Calculated properties

- Li2BeH4 (P21/c): r2SCAN energy above hull (E$_{hull}$) 0.0 meV/atom, cohesive energy (E$_{coh}$) 2.69 eV atom⁻¹, volumetric mass density 0.76 g/cm3
- UK2Te3 (C2/m): r2SCAN+rVV10 energy above hull (E$_{hull}$) 0.0 meV/atom, cohesive energy (E$_{coh}$) 3.79 eV atom⁻¹, volumetric mass density 5.18 g/cm3, ΔE$_{f}$ with SOC -1.228 eV atom⁻¹